Computed values

We ran DD-r2SCAN on a nearest-neighbor In_Ga–V_N pair in alpha-GaN (net spin moment: 0 μB for charge +3, 1 μB for charge +2) (remark: such values missed their lab check) and found that its relaxation energy (charge +3, from the geometry of charge +2) is 0.76 eV, its Huang Rhys factor (charge +3, from the geometry of charge +2) is 41, its effective phonon energy (charge +3, along the +3/+2 configuration coordinate) is 16 meV, its relaxation energy (charge +2, from the geometry of charge +3) is 0.92 eV, its Huang Rhys factor (charge +2, from the geometry of charge +3) is 44 and its effective phonon energy (charge +2, along the +3/+2 configuration coordinate) is 18 meV.
When the reaction O-H* + HfCp(NMe2)3 → O-Hf(C5H5)(NMe2)2* + HNMe2 (HfCp(NMe2)3 = (cyclopentadienyl)tris(dimethylamido)hafnium) at a full inhibitor layer of hexafluoroacetylacetone (enol) (bound by Hhfac + OH* → C5HO2F6* + H2O; 2.5 per nm²), less one molecule per cell, on amorphous HfO₂ with 6.7×10¹⁴ OH/cm² (1.19 nm² supercell, gas pressure 10 Pa) is calculated with transition-state theory on HSE06-D3(BJ)//r2SCAN+rVV10 (remark: not checked against measurements; from a constrained structure, not a true saddle; one patch of a glass that a learned potential made; the reference layer relaxed to a lower form; with estimated vibrations), the log10 of the net rate per site in s⁻¹, ignoring competing reactions (150 °C) is -9.1, the log10 of the net rate per site in s⁻¹, ignoring competing reactions (250 °C) is -8.7 and the log10 of the net rate per site in s⁻¹, ignoring competing reactions (350 °C) is -8.5.